Within r²SCAN, harmonic, DyCu2BS4 in P3121 (element: Dy) is found to have a 1D u_rms(Dy) at 298 K (r2SCAN) of 0.106 angstrom.